Calculated properties

At the DFT (r2SCAN) level, trigonal YSi<sub>5</sub> [P-3m1, #164] shows a volume of 20.2 Å³/atom.
At the r²SCAN+U level, monoclinic V<sub>2</sub>GaO<sub>4</sub> [Cm, #8] shows a volume of 10.5 Å³/atom.
According to DFT (r2SCAN), NaRa4B3N6 [Im-3m] has a volume of 19.1 Å³/atom.
According to DFT (r2SCAN), hexagonal SnCuRu<sub>2</sub> [P6<sub>3</sub>/mmc, #194] has a volume of 16.0 Å³/atom.